Calculated properties

| Formula | Space group | System | Theory | Remark | Result |
|---|---|---|---|---|---|
| NbSeO5 | P1 | - | r2SCAN+rVV10 and r2SCAN | - | largest shear thickness coupling k2 11.5 %; largest clamped film e31f 1.00 C/m²; largest harvesting figure 6.1 GPa |
| FeLaBa<sub>2</sub>O<sub>6</sub> | Fm-3m | at 300 K | r2SCAN+U | - | frequency below which heat is carried in 100 nm grains (50%) 114 cm-1; frequency below which heat is carried in 100 nm grains (90%) 373 cm-1 |
| Ruddlesden–Popper TiLaNaO<sub>4</sub> | - | hole transport | HSE06 with spin–orbit coupling | The holes are so heavy that they may hop rather than move in bands, which the calculation assumes | Seebeck coefficient at 300 K (doping 1e+18 per cm³) 800 μV/K; Seebeck coefficient at 300 K (doping 1e+19 per cm³) 602 μV/K; Seebeck coefficient at 300 K (doping 1e+20 per cm³) 404 μV/K; Seebeck coefficient at 300 K (doping 1e+21 per cm³) 204 μV/K |
| Ge<sub>2</sub>Sb<sub>2</sub>Se<sub>5</sub> | P-3m1 | at 300 K | r2SCAN+rVV10 | - | frequency below which heat is carried (50%) 51 cm-1; frequency below which heat is carried (90%) 95 cm-1 |
| Al2Se2S | I41md | at 600 K | r2SCAN+rVV10 | - | frequency below which heat is carried (50%) 33 cm-1; frequency below which heat is carried (90%) 121 cm-1 |
| half-Heusler RuZrSb | - | - | PBEsol with spin–orbit coupling | - | highest phonon energy 26 meV |
| AuRhO2 | P63/mmc | - | hybrid DFT (HSE06) | - | electronic permittivity 8.88; refractive index 2.98; birefringence 0.387; reflectance below the gap 0.247; electronic polarisability 8.78 Å³ per formula unit |
| RhZrP | Pnma | electron transport | HSE06 with spin–orbit coupling | - | highest power factor over relaxation time (300 K) 6.1 ×10¹⁰ W/(m K² s); highest power factor over relaxation time (600 K) 13 ×10¹⁰ W/(m K² s); highest power factor over relaxation time (900 K) 17 ×10¹⁰ W/(m K² s) |
| RuZnSbO<sub>6</sub> | P4<sub>2</sub>nm | at 600 K | DFT (r2SCAN) | - | lattice thermal conductivity (a) 6.0 W/(m K); lattice thermal conductivity (b) 6.0 W/(m K); lattice thermal conductivity (c) 6.7 W/(m K) |
| CdBiO<sub>3</sub> | R3 | - | DFT (r2SCAN) | - | isochoric specific heat at 298 K 0.287 J/(g K) |
| Sm<sub>4</sub>Si<sub>2</sub>O<sub>7</sub>S<sub>3</sub> | I4<sub>1</sub>/amd | - | DFT (r2SCAN) | without LO-TO splitting | top optical phonon 1037 cm-1 |
| Ge<sub>2</sub>SbS<sub>3</sub> | P2<sub>1</sub>/m | - | r2SCAN+rVV10 | - | energy of formation -0.18 eV/atom |
| SnCdCu<sub>2</sub>Te<sub>3</sub>S | Cm | - | r2SCAN with spin–orbit coupling | The undoped crystal's own electrons and holes change the coefficient by 10 μV/K or more up to 10¹⁸ per cm³ at 300 K, up to 10¹⁹ at 600 K and up to 10²⁰ at 900 K, and the second set's often at heavier doping and lower temperature too. Those values, of which some even have their sign reversed, hang on the gap, and on giving electrons and holes the same relaxation time. r2SCAN usually makes a gap too narrow. HSE06 gives these bands a gap of 0.62 eV | undoped Seebeck coefficient with scattering by density of states (300 K) -213 μV/K; undoped Seebeck coefficient with scattering by density of states (600 K) -155 μV/K; undoped Seebeck coefficient with scattering by density of states (900 K) -122 μV/K |
| Al<sub>5</sub>Pt<sub>2</sub>Ba | Immm | - | DFT (r2SCAN) | - | electron phonon coupling lambda 0.63; three lowest branches share of lambda 48 %; superconducting temperature 2.0 K; superconducting temperature anisotropic 2.6 K; superconducting temperature by McMillan's formula 2.3 K; superconducting temperature by Allen and Dynes formula 2.4 K |
| YSbO<sub>4</sub> | C2/c | - | DFT (r2SCAN) | - | strongest infrared line 531 cm-1; strongest infrared line's intensity 763 km/mol; total infrared intensity 4567 km/mol; highest polar longitudinal frequency 765 cm-1 |
| CaAs | P-62m | at 300 K | r2SCAN+rVV10 | - | cubic forces at classical thermal displacements percent of harmonic 21; four phonon percent of heat carrying phonons scattering 5; tunnelling percent of conductivity 5 |
| VCo<sub>4</sub>NiS<sub>8</sub> | R3m | - | DFT (r2SCAN) | - | rms displacement along one axis at 0 K (Ni) 0.040 Å; rms displacement along one axis at 0 K (Co) 0.038 Å; rms displacement along one axis at 0 K (V) 0.039 Å; rms displacement along one axis at 0 K (S) 0.045 Å |
| BeMgS<sub>2</sub> | I-42d | electron transport | HSE06 with spin–orbit coupling | - | highest power factor over relaxation time (300 K) 3.7 ×10¹⁰ W/(m K² s); highest power factor over relaxation time (600 K) 15 ×10¹⁰ W/(m K² s); highest power factor over relaxation time (900 K) 30 ×10¹⁰ W/(m K² s) |
| Hg5Te4Se | R3m | electrons | r2SCAN with spin–orbit coupling | The undoped crystal's own electrons and holes change the coefficient by 10 μV/K or more up to 10¹⁹ per cm³ at 300 K, up to 10¹⁹ at 600 K and up to 10²⁰ at 900 K, and the second set's often at heavier doping and lower temperature too. Those values hang on the overlap, and on giving electrons and holes the same relaxation time. r2SCAN can close a real gap. HSE06 gives these bands a gap of 0.01 eV | Seebeck coefficient at 600 K (doping 1e+18 per cm³) -28 μV/K; Seebeck coefficient at 600 K (doping 1e+19 per cm³) -61 μV/K; Seebeck coefficient at 600 K (doping 1e+20 per cm³) -76 μV/K |
| YMnC2 | Cmcm | - | DFT-PBEsol | - | phonon-limited resistivity at 300 K 33.0 μΩ cm |
| MoLa<sub>2</sub>O<sub>6</sub> | I-42m | hole transport | r2SCAN with spin–orbit coupling | - | Seebeck coefficient at 300 K (doping 1e+18 per cm³) 762 μV/K; Seebeck coefficient at 300 K (doping 1e+19 per cm³) 564 μV/K; Seebeck coefficient at 300 K (doping 1e+20 per cm³) 366 μV/K; Seebeck coefficient at 300 K (doping 1e+21 per cm³) 171 μV/K |
| rhombohedral MnAlCr₂Se₆ | R3 | at 600 K | DFT (r2SCAN) | - | frequency below which heat is carried (50%) 55 cm-1; frequency below which heat is carried (90%) 111 cm-1 |
| SrBaNF | R3m | electron transport | HSE06 with spin–orbit coupling | - | highest power factor over relaxation time (with a coefficient of at least 100 microvolt per K, 300 K) 9.0 ×10¹⁰ W/(m K² s) |
| Mo<sub>5</sub>As<sub>4</sub> | I4/m | - | DFT (r2SCAN) | - | rms displacement at 298 K (Mo, c) 0.064 Å; rms displacement at 298 K (Mo, perpendicular to c) 0.056 Å; rms displacement at 298 K (As, c) 0.062 Å; rms displacement at 298 K (As, perpendicular to c) 0.064 Å |